DFT results

TaNbO5 in Pm was studied in PBE, where its E_f equals -2.8 eV/atom.

Within PW91, monoclinic Y2HfZrO7 in Cm, monoclinic (remark: doubtful: it includes the strain energy of another functional's geometry) is found to have an E_f of -3.6 eV/atom.

monoclinic AlB4N3As2 in Cm, monoclinic was studied in PET-OMAD-S+D3(BJ) (machine-learned potential), where its E_f equals -0.3 eV/atom.

tetragonal Pb2ZrRuO6 in P4/mmm, tetragonal was studied in PBEsol, where its E_f equals -1.7 eV/atom.

tetragonal NaYGe2O6 in P4/mmm, tetragonal was studied in SevenNet-l3i5 (machine-learned potential), where its E_f equals -2.1 eV/atom.

Within PBE+D3(BJ), trigonal ordered In0.25Ga0.75S in P3m1, trigonal is found to have an E_f of -0.7 eV/atom.

orthorhombic MnFeCoNi in Amm2, orthorhombic was studied in PBE, where its E_f equals 0.0 eV/atom.

MoIr in R-3m was studied in RPBE, where its E_f equals -0.1 eV/atom.

Within PET-MAD-S 1.6 (machine-learned potential), Y3Sc2InN6 in P3m1 is found to have an E_f of -1.7 eV/atom.

Within PBEsol, tetragonal ordered Sn0.5Ge0.5Se in P4/mmm, tetragonal is found to have an E_f of -0.3 eV/atom.

rhombohedral Li4Au2GaPb in R3m, rhombohedral was studied in r2SCAN (remark: doubtful: it includes the strain energy of another functional's geometry), where its E_f equals -0.5 eV/atom.

Within PW91, tetragonal W2PtAl5 in P4/mmm, tetragonal (remark: doubtful: it includes the strain energy of another functional's geometry) is found to have an E_f of -0.2 eV/atom.

orthorhombic KBiCrO3 in Imm2, orthorhombic was studied in PBE (remark: doubtful: it includes the strain energy of another functional's geometry), where its E_f equals -1.2 eV/atom.

Within PBE, monoclinic W3Mo2Fe5P6 in Cm, monoclinic is found to have an E_f of -0.2 eV/atom.

Within PBE, monoclinic ordered Ga1.5In0.5O3 in Cm, monoclinic is found to have an E_f of -1.7 eV/atom.

Within revPBE+D3, tetragonal ordered Mg0.75Zn0.25O in P4/mmm, tetragonal (remark: doubtful: it includes the strain energy of another functional's geometry) is found to have an E_f of -2.3 eV/atom.

orthorhombic NaLaTi2S6 in Amm2, orthorhombic was studied in MACE-MPA-0 (machine-learned potential), where its E_f equals -1.4 eV/atom.

trigonal AgInSn2 in P-3m1, trigonal was studied in PBEsol, where its E_f equals 0.0 eV/atom.

Within PET-OMat-S (machine-learned potential), tetragonal PtNiGa2 in P4/mmm, tetragonal is found to have an E_f of -0.4 eV/atom.

Within PBEsol, rhombohedral CaTlScN2 in R3m, rhombohedral is found to have an E_f of -0.9 eV/atom.

Within r2SCAN, trigonal CdMn3Te4 in P-3m1, trigonal (FM) (remark: doubtful: it includes the strain energy of another functional's geometry) is found to have an E_f of -0.4 eV/atom.

monoclinic ScInO3 in Cm, monoclinic was studied in PBEsol (remark: doubtful: it includes the strain energy of another functional's geometry), where its E_f equals -2.5 eV/atom.

Within LDA, Ga4Al4NP7 in Cm is found to have an E_f of -0.5 eV/atom.

Within PET-OMat-S (machine-learned potential), Ca6BiPbN2 in Fm-3m is found to have an E_f of -0.9 eV/atom.

Within SevenNet-0 (machine-learned potential), monoclinic ordered PdGe0.25Si0.75 in Pm, monoclinic (remark: doubtful: it relaxed to a cell whose proportions differ from the given one's by over 8%) is found to have an E_f of -0.5 eV/atom.

trigonal WSiC2 in P3m1, trigonal was studied in PBEsol, where its E_f equals 0.2 eV/atom.

Within MACE-MPA-0 (machine-learned potential), cubic Y2CaSe4 in Fd-3m, cubic is found to have an E_f of -1.9 eV/atom.

Within PBEsol, Ir2NiRhAl8 in C222 is found to have an E_f of -0.6 eV/atom.

rhombohedral ZrNb3WC5 in R3m, rhombohedral was studied in PBEsol, where its E_f equals -0.6 eV/atom.

Hf2ZrSnO8 in P-4m2 was studied in SevenNet-l3i5 (machine-learned potential), where its E_f equals -2.9 eV/atom.

trigonal SrPb2Si2 in P-3m1, trigonal was studied in MACE-MPA-0 (machine-learned potential), where its E_f equals 0.1 eV/atom.

Within PBE, trigonal IrCo2 in P-3m1, trigonal (remark: not the ground state; doubtful: it includes the strain energy of another functional's geometry) is found to have an E_f of 0.1 eV/atom.